DFT results

compound; symmetry; case; theory; remark; result
Pt2Ag3; #10; neutral silver vacancy defect (VAg) (site 3 of 3), 30-atom cell, Pt-rich; r2SCAN; -; formation energy 0.96 eV
(110) Au4Ag surface; #12; 6.9 Å film; HSE06; doubtful: it includes the strain energy of another functional's geometry; surface energy 1.05 J/m2
(11-20) Sc2AuGa3 surface; #156; 4.3 Å film; PBEsol; -; work function 4.38 eV
TiPt3S8; #164; neutral titanium vacancy defect (VTi), 48-atom cell, from the pure elements; rVV10; -; formation energy 6.72 eV